{"formula": "(100)-oriented In8 Sn3 surface", "sg": "C2/m", "case": "15.3 Å thick layer", "xc": "HSE12", "remark": "doubtful: the cells may differ in a second way, such as a distortion that only some of them made, so their differences needn't come from the stated change", "vacuum work function [eV]": 3.88}
{"formula": "(10-11)-oriented Ag5 Al2 surface", "sg": "R-3m", "case": "12.5 Å thick layer", "xc": "r²SCAN", "vacuum work function [eV]": 4.23}